Computed values

## LiAlO2 (space group P41212), Sn substituting for Al, 1 in 8
WC results
remark: doubtful: it includes the strain energy of another functional's geometry
ΔE_sub: 5.95 eV

## Cd2Be3S4Te (space group Cm, No. 8), arsenic replacing sulfur (site 1 of 4), 1 of 12 replaced
DFT (PBE) results
ΔE_sub: 1.61 eV

## NaSn2 (space group C2/m, No. 12), germanium replacing tin (site 2 of 5), 1 of 16 replaced
DFT (LDA) results
remark: doubtful: it includes the strain energy of another functional's geometry
ΔE_sub: 0.22 eV

## rock-salt tin telluride (space group Fm-3m, No. 225), selenium replacing tellurium, 1 of 16 replaced
DFT (PBEsol) results
ΔE_sub: -0.19 eV

## SrCuOS (space group Pm, No. 6), arsenic replacing sulfur (next to 1 Cu), 1 of 8 replaced
AM05 results
remark: doubtful: it includes the strain energy of another functional's geometry
ΔE_sub: 0.93 eV

## τ-Co23B6, nickel replacing cobalt (next to 4 Co), 1 of 23 replaced
DFT (PBE) results
remark: doubtful: it includes the strain energy of another functional's geometry
ΔE_sub: 0.24 eV

## Ti3C2Ge (space group P63/mmc, No. 194), arsenic replacing germanium, 1 of 8 replaced
MACE-MPA-0 (machine-learned potential) results
ΔE_sub: -0.28 eV

## Sn3Ge3N8 (space group Imm2), Ga substituting for Ge (4-fold site), 1 in 6
DFT (r2SCAN) results
remark: doubtful: it includes the strain energy of another functional's geometry
ΔE_sub: 0.27 eV